Simulation summary

We ran PBEsol on HSE06 geometries on interstitial N in wurtzite ZnO (P63mc) (charge 0, spin 1/2, about Cs symmetry, nucleus: Zn with 1 N at 1.93 Å and 3 O at 1.96 to 1.97 Å, 1.93 Å from the atom with the most spin) and found that its ⁶⁷Zn quadrupolar coupling constant CQ is -10.9 MHz and its N↑ − N↓ in the atom's Voronoi cell is 0.011 electrons.